First-principles data

## Ga<sub>2</sub>N<sub>4</sub>SiSr (I-42m)
GGA-PBEsol results
theoretical band gap: 1.24 eV

## CdAl₂GeSbAs₃ (#8)
GGA-PBEsol results
bulk modulus: 62 GPa